Simulation summary

[MACE-MPA-0+D3(BJ) (machine-learned potential)] InGaAl2O6 in Cm: volume per atom = 10.9 Å³/atom
[PET-OMat-S (machine-learned potential)] ZrTiN2 in R-3m: volume per atom = 10.9 Å³/atom